## diamond (carbon), substitutional silicon (SiC)
DFT (r2SCAN) results
r_min(Si–C), charge state q = 0: 1.71 angstrom
Δr(Si) from the lattice site, q = 0: 0.00 angstrom